crystal, symmetry, case, functional, calculated VBM–CBM gap [eV], experiment
trigonal W3Se2Te4, No. 156, +1.6% uniaxial strain along [1-100], rev-vdW-DF2, 0.39, -
rhombohedral Rb2K2CdBi2, No. 166, +1% biaxial strain in the (10-10) plane, HSE06, 0.78, -
tetragonal GaSnBi, No. 107, -0.5% biaxial strain in the (100) plane, HSE06, 0.00, -
orthorhombic CaSnS3, No. 63, on the lattice of SrSnS3, HSE12+SOC, 1.52, "CaSnS3 (orthorhombic, Pnma): band gap 1.72 eV (film)"
ZrTaNbSb, I4/mmm, -, PBEsol, 0.00, -
CuV2Se4, C2/m, -, r²SCAN, 0.00, -
trigonal TiMoTaC3, No. 156, at 4 GPa, MS2, 0.00, -
monoclinic CaTeF6, No. 12, -, HSE06, 5.74, -
triclinic C20H17N3O3, No. 1, at 0.5 GPa, CAM-B3LYP, 6.89, -
rhombohedral Ca4CdSn2, No. 166, on the lattice of Ca4ZnSn2, LDA, 0.00, -
orthorhombic CaMg2Ir, No. 63, +1% biaxial strain in the (001) plane, r²SCAN, 0.00, -
orthorhombic Ca2MnO3, No. 71, -, PBE0, 4.98, -